Computed values

1. Ga₂BiAs [P4̄m2, no. 115]: MN12-SX computed band gap 0.00 eV
2. SnPbTe₂ [P6̄m2, no. 187], m/n superlattice, m = 4, n = 4: r2SCAN+rVV10 computed band gap 0.00 eV
3. AuAg₂S₂ [I4/mmm, no. 139]: r2SCAN meta-GGA computed band gap 0.00 eV
4. FeCoRuGe [F4̄3m, no. 216], m/n superlattice, m = 1, n = 1: HSE06 hybrid DFT computed band gap 0.00 eV
5. LaZrScSi [C2/m], 2 + 2 superlattice: r2SCAN meta-GGA computed band gap 0.00 eV
6. MoMnFeGa [F4̄3m, no. 216]: HSE06 hybrid DFT computed band gap 0.00 eV
7. IrSeF [P3m1, no. 156]: DFT-LDA computed band gap 1.20 eV
8. Al₂SSe₂ [I4₁md, no. 109]: RS-DDH computed band gap 4.06 eV
9. CaScCuSe₃ [P2₁/m, no. 11]: DFT-LDA computed band gap 0.35 eV
10. HoOH [F4̄3m, no. 216]: HSE06 hybrid DFT computed band gap 4.79 eV
11. HfZrGa₂Sn₄ [Cmme, no. 67], m/n superlattice, m = 2, n = 2: DFT-LDA computed band gap 0.00 eV
12. CoPdSi₂ [P2₁/m, no. 11], m/n superlattice, m = 1, n = 1: HSE12 computed band gap 0.00 eV
13. CsRbHfF₄Br₂ [Cm, no. 8], m/n superlattice, m = 1, n = 1: M06-SX computed band gap 6.40 eV
14. TiCdMg2 [P4/mmm]: HSE06 hybrid DFT computed band gap 0.00 eV
15. Ti₃V₃MoFe [R3̄, no. 148], m/n superlattice, m = 2, n = 2: DFT (PBEsol) computed band gap 0.00 eV
16. PNBr₂ [Cmc2₁, no. 36]: rev-vdW-DF2 computed band gap 3.02 eV
17. WC-type tungsten mononitride: HSE06 hybrid DFT computed band gap 0.00 eV
18. Al₂SeS [Cmme, no. 67], m/n superlattice, m = 2, n = 2: HSE06 hybrid DFT computed band gap 1.04 eV
19. InGaAs₂ [P3m1, no. 156], m/n superlattice, m = 3, n = 3: HSE06 hybrid DFT computed band gap 0.53 eV; vs lab value: Ga0.5In0.5As (alloy, F-43m): band gap = 0.81 eV
20. ZrNi₂SiGe [I4mm, no. 107], m/n superlattice, m = 1, n = 1: r2SCAN-L computed band gap 0.00 eV
21. TiS (titanium monosulfide) [P6̄m2, no. 187]: HSE06 hybrid DFT computed band gap 0.00 eV
22. LaAlTeSe [Pm], 1 + 1 superlattice: HSE06 hybrid DFT computed band gap 0.79 eV
23. CuO (cupric oxide) [P4₂/mmc, no. 131]: r2SCAN meta-GGA computed band gap 0.00 eV
24. Zr₂CuP₂ [P6₃/mmc, no. 194]: SCAN+rVV10 computed band gap 0.00 eV